DFT results

With rev-vdW-DF2 on r²SCAN+rVV10 geometries, we obtain for one He atom in amorphous-phase SiO2 (at the bottleneck of one simulation cell, within a ring of 9 Si and 9 O, centered 2.24 Å from the nearest atom of the unperturbed glass, shortest contact He···O 2.34 Å) (remark: not checked against measurements; a learned potential made the glass) an Ea for permeation (highest transition state on the easiest route through the glass vs. the free gas) of 0.24 eV and a diffusion barrier (highest point on the lowest-barrier path through the glass, relative to the lowest-energy site) of 0.30 eV.